Simulation summary

We ran r2SCAN meta-GGA on an O atom (bonded to 4 In; 3.67 Å from the defect) at an O vacancy holding one H (charge -1; as H on metal; the missing O was bonded to 2 Ga and 1 Zn; nearest metals In at 2.0 Å, In at 2.1 Å, In at 2.4 Å, Ga at 2.8 Å and Ga at 3.5 Å) in am-InGaZnO4 (remark: such values missed their lab check; a learned potential made the glass; it may ionize in a larger cell; metals trap two of the electrons, and in HSE06 such forms are almost never as stable as charge +1) and found that its oxygen-17 quadrupolar coupling C_Q is -1.14 MHz and its EFG asymmetry parameter η is 0.58.